Calculated properties

| Formula | Space group | Case | Theory | Remark | Result |
|---|---|---|---|---|---|
| β-Si3N4(0001) with 6.0 Si-H and 6.0 NH per nm² | - | band of the antisymmetric Si-N stretch of NH bonded to two Si (mixed with the bend of SiH bonded to three N; bend of NH bonded to two Si; 9 modes per cell), 1.5 nm² cell | r²SCAN+rVV10 | - | mean length of the bonds involved in the stretch 1.715 Å; axial component of the bond's Cartesian interatomic force constant 20.3 eV/Å²; contribution of the assigned motion to the band 47 % |
| NH/Ru(0001) | - | 1.02 nm² cell | rev-vdW-DF2 | - | work function at a coverage of 1.0 per nm² 4.99 eV; mean atoms-in-molecules (Bader) net charge per adsorbate at 1.0 per square nanometre -0.64 e; work function at a coverage of 3.9 per nm² 4.07 eV; mean atoms-in-molecules (Bader) net charge per adsorbate at 3.9 per square nanometre -0.67 e; work function at a coverage of 5.9 per nm² 3.56 eV; mean atoms-in-molecules (Bader) net charge per adsorbate at 5.9 per square nanometre -0.65 e |
| gas-phase reaction SiCl3(CH2CH2CH3) + Si(OCH3)(OSiH3)3 → SiCl2(OCH3)(CH2CH2CH3) + SiCl(OSiH3)3 | - | second reactant: a molecular model of a methoxy group; surface modeled: silica | transition-state theory with Eckart tunneling on PW6B95-D3(BJ)//ωB97X-D3(BJ) | not checked against measurements; part of the path wasn't followed, so the barrier may be higher | log10 k at 100 °C (high-pressure limit, k in cm³ molecule⁻¹ s⁻¹) -31.2; log10 k at 200 °C (high-pressure limit, k in cm³ molecule⁻¹ s⁻¹) -28.5; log10 k at 300 °C (high-pressure limit, k in cm³ molecule⁻¹ s⁻¹) -26.6; log10 k at 400 °C (high-pressure limit, k in cm³ molecule⁻¹ s⁻¹) -25.3 |
| a-In–Ga–Zn–O with cation ratio In:Ga:Zn = 1:1:4 | - | 11 non-hydroxyl O atoms (those within 4 Å of the defect) at interstitial H (charge +1; as a hydroxyl; nearest metals Zn at 2.4 Å, Ga at 2.5 Å, Zn at 2.7 Å, Zn at 2.7 Å and Zn at 2.7 Å) | DFT (r2SCAN) | not checked against measurements; a learned potential made the glass; includes a lasting rearrangement of the glass; without the cell's charged background, about 0.2 eV higher per unit of positive charge | average defect-induced change in the initial-state O 1s binding energy of the same atoms 0.04 eV |
| body-centred cubic Mo(110) / melt-quenched TiN / body-centred cubic Mo(110) structure with a TiN thickness near 5 Å | - | the lowest in energy of 3 small samples, listed from the bottom up, close-packed rows parallel | PBEsol + Landauer transport | the same calculation in r2SCAN missed its lab check on sharp joins of pure metals; a learned potential made the glass; the film has reacted with the leads | AR 2.10 fΩ m²; mean probability of electron backscattering at the interface 71.6 %; Landauer G/A 0.3403 ×10¹⁵ S/m² |
| quartz (silica) | P3₂21 | Ptᵢ, net spin 1 μB at charge +1 and 0 μB at charge 0 | HISS | - | ΔQ (+1/0) 8.77 amu^½ Å; largest single-atom relaxation between charge states +1 and 0 0.41 Å |
| monoclinic HfO2 | P21/c | Na on Hf's site, net spin 1 μB at charge 0 and 0 μB at charge -1, in a metastable form at charge -1 | DFT (r2SCAN) | such values missed their lab check | energy released on relaxing charge state -1 from the equilibrium geometry of charge state 0 to its own 1.58 eV |
| Si(100)(2×1) with two H atoms per dimer (one on each Si) | - | etch step (*Si)2SiBr2 + HBr(g) → (*Si)SiBr3 + *SiH (HBr breaking the Si-Si back bond; once the site has reacted with 1 HBr), 1.18 nm² cell | r²SCAN+rVV10 | - | interatomic distance between the newly bonded Si and Br atoms in the product 2.23 Å; interatomic distance between the newly bonded Si and H atoms in the product 1.48 Å |
| magnesium oxide | - | N_O, charge +1, 2 unpaired electrons, no free-carrier scattering, 1e20 defects/cm³ | PBEsol (partly with r²SCAN force constants) + T-matrix and Boltzmann transport | the same calculation in r2SCAN missed its lab check on dopants that give free carriers; the defect's scattering is probably a little low; leaves out scattering by the defect's spin or reorientation; sensitive to a small gap between the defect's levels | drop in κ_lat at T = 300 K 33 %; excess thermal resistivity at 300 K 9.1 m K/kW |
| wurtzite AlN | P63mc | Ge on Al's site next to Si on Al's site, charge 0, Cs symmetry | DFT (r2SCAN) | - | average distance between the defect Si atom and 2 neighboring N atoms 1.738 Å; total spin moment m_spin 0 μ_B |
| Σ83(735)[112̄] symmetric tilt grain boundary in fcc copper | - | - | DFT-PBEsol | not checked against measurements | work of separation 2.82 J/m² |
| first activated complex in the rupture of the Si–N bond of Si(NH₂)₃–N(SiH₃)₂ (a cluster mimicking silicon nitride) by NH₂O⁻ in aqueous medium | - | 3 further explicit waters, etchant at 1 mol/L, associative path; at this point: Si-O forms | ωB97M-V/SMD//B3LYP-D4 | - | bond order (Wiberg) of the Si–N linkage to the departing fragment 0.68; IAO charge on the central Si atom 1.72 e; net atomic charge of the leaving N from IAO population analysis -1.33 e; Wiberg index for the partially formed Si-O bond 0.11 |